rev-vdW-DF2 predicts that ordered W$_{0.5}$Mo$_{0.5}$Te$_{2}$ (P$\bar{3}$m1) (+2% biaxial (0001) strain at constant perpendicular cell length) has a hole effective mass (harmonic mean over directions) of 1.342 mₑ, an E$_{strained}$ − E$_{unstrained}$ of 9.380 meV/atom and a mean in-plane stress (negative in compression) of 2.915 GPa.

GGA-PBEsol gives the titanium tantalum niobium carbide Ti$_{3}$Ta$_{2}$NbC$_{6}$ (P3m1) (+2.4% biaxial (0001) strain at constant perpendicular cell length) a mean distance to the closest neighbouring atom of 2.216 Å, a minimum first-shell distance around Nb of 2.233 Å and a longest Nb bond length in the first coordination shell of 2.238 Å.

optB88-vdW predicts that ordered Ge$_{0.5}$Si$_{1.5}$C$_{3}$ (Cm) (under biaxial strain of +1.2% in the (010) plane) has a mean density of states in a window of roughly ±0.2 eV centred on E$_{F}$ of 0.131 states/eV per atom.

vdW-DF2 predicts that Cd2ZnTe3 (I-4m2) has a volume of 37 A^3/atom.

SevenNet-l3i5 (machine-learned potential) predicts that Mg2CdZnO4 (P4/mmm) (+1.5% biaxial strain in the (001) plane) has an E$_{strained}$ − E$_{unstrained}$ of 3.471 meV/atom and a mean in-plane stress (negative in compression) of 3.239 GPa.

r²SCAN predicts that TiNi$_{2}$Au intermetallic (Fm$\bar{3}$m) has a mean density of states in a window of roughly ±0.2 eV centred on E$_{F}$ of 0.938 states/eV per atom and a Fermi velocity averaged over the Fermi surface of 3.433 10⁵ m/s.

TASK predicts that the strontium yttrium silicide SrY$_{2}$Si$_{2}$ (P4mm) (remark: doubtful) has an effective mass of electrons of 1.37 mₑ.

GGA-PBEsol predicts that the nickel cobalt telluride NiCo$_{2}$Te$_{4}$ (Fd$\bar{3}$m) has a mean density of states in a window of roughly ±0.4 eV centred on E$_{F}$ of 0.414 states/eV per atom.

r2SCAN+D3(BJ) gives InPS$_{2}$Te$_{2}$ (C2) (under biaxial strain of -3% in the (001) plane) a hole effective mass (harmonic mean over directions) of 0.324 mₑ.

r²SCAN predicts that Ag2Ni2Si2O7 (Ama2) has a largest atomic spin magnetic moment of 1.700 μ_B.

PET-OMat-S (machine-learned potential) gives PtRh$_{4}$Al$_{5}$ intermetallic (P4/m) an elastic stiffness coefficient c$_{44}$ of 101.7 GPa, a Hill-averaged Poisson ratio of 0.317, a polycrystalline longitudinal elastic wave velocity v$_{l}$ of 5.707 km s⁻¹, a polycrystalline transverse sound velocity of 2.954 km s⁻¹ and an elastic Debye temperature θ$_{D}$ of 410.8 K.

GFN1-xTB (tight binding) gives Ge3Si5 (Amm2) a volume of 23 A^3/atom.

Stillinger-Weber (force field) gives ordered Cd$_{0.25}$Hg$_{0.75}$Se (P$\bar{4}$3m) (under biaxial strain of -1% in the (001) plane) a volume of 28 A^3/atom.

r²SCAN gives a free-standing 2D crystal of molybdenum(IV) sulfide (biaxial strain ε$_{∥}$ = +2.4%) (remark: without LO-TO splitting) a highest Γ-point phonon frequency of 455 cm^-1.

In experiments on Ru (hcp, P63/mmc), the Poisson's ratio is 0.25 (298 K, annealed), the longitudinal speed of sound is 6530 m/s (293 K) and the transverse speed of sound is 3740 m/s. In experiments on Ru (hexagonal, P63/mmc), the Debye temperature is 600 K (approximate). GGA-PBEsol gives elemental ruthenium (Fm$\bar{3}$m) an elastic stiffness coefficient c$_{44}$ of 272.2 GPa, a Hill-averaged Poisson ratio of 0.252, a polycrystalline longitudinal elastic wave velocity v$_{l}$ of 7.048 km s⁻¹, a polycrystalline transverse sound velocity of 4.057 km s⁻¹ and an elastic Debye temperature θ$_{D}$ of 562.6 K.

TPSS gives ordered W$_{0.75}$Mo$_{0.25}$Se$_{2}$ (Imm2) (under biaxial strain of -2.25% in the (010) plane) (remark: doubtful) an effective mass of electrons of 0.40 mₑ.

HSE06@PBE gives ordered AlP$_{0.5}$As$_{0.5}$ (R3m) (uniaxially strained by +3% along [0001], zero transverse strain) a computed band gap of 2.0 eV.

MACE-MPA-0 (machine-learned potential) gives Ca$_{2}$CoAg intermetallic (P4/mmm) a B$_{0}$ of 39 GPa.

GGA-PBEsol gives the strontium titanium lead oxide Sr$_{2}$TiPbO$_{6}$ (P4/mmm) a computed band gap of 0.3 eV.

DFT-LDA gives TaTiCN (R3m) (pressure: 6 GPa) a lattice constant a of 3.032 Å, a cell length c of 14.89 Å, a density of 10.71 g/cc, a mean distance to the closest neighbouring atom of 2.125 Å, a minimum first-shell distance around C of 2.096 Å and a longest C bond length in the first coordination shell of 2.150 Å.

GGA-PBE gives caesium dihydrogen arsenate (P2$_{1}$/m) (uniaxially strained by +1% along [100], zero transverse strain) an E$_{strained}$ − E$_{unstrained}$ of 0.161 meV/atom and a tension-positive uniaxial stress of 0.624 GPa.

Experiment gives Mg (P63/mmc) a bulk modulus of 35 GPa (hcp, 298 K). revPBE gives hexagonal close-packed elemental magnesium a B$_{0}$ of 36 GPa.

AM05+U gives manganese monoselenide (R$\bar{3}$m) (under biaxial strain of -1.5% in the (0001) plane) a largest atomic spin magnetic moment of 4.453 μ_B.

GGA-PBEsol gives PbGeSeTe (P4/mmm) a lowest Γ-point phonon frequency excluding acoustic modes (imaginary reported as negative) of -126.3 cm^-1.